## chlorinated rutile TiO2(110), with 2.6 terminal Cl and 2.6 bridging Cl per nm², surface Ti atom (bonded to 5 O, and to Br of the adsorbate; 2.4 Å below the adsorbate-free surface's top heavy atom) beside reacted HBr (split into Br (on Ti) and H (on O)), surface concentration Γ = 0.87 nm⁻²
HSE06 ΔSCF on r²SCAN+rVV10 geometries results
remark: its lab check passed, but had no case like this; its calibration, in a metal, may not carry over; other products may be lower; less sure, as electrons probably drifted into a level that the hole pulls down; less sure for a transition metal in a compound
core-level Ti 2p3/2 binding energy (from the vacuum level of the adsorbate-free surface, calibrated to one measured line): 464.49 eV

## bare C54-TiSi2(001), surface Ti atom (bonded to 8 Si, and to Cl of the adsorbate; 0.1 Å above the adsorbate-free surface's top heavy atom; one of 3 alike) beside reacted WCl6 (split into Cl3W (on Si and Ti) and 3 × Cl (on Ti)), coverage 0.64 per nm²
RPBE ΔSCF on r²SCAN+rVV10 geometries results
remark: its lab check passed, but had no case like this; the thin slab distorts; the surface is metastable, as it has a lower form; its calibration, in a metal, may not carry over; other products may be lower
core-level Ti 2p3/2 binding energy (from the Fermi level, calibrated to one measured line): 454.22 eV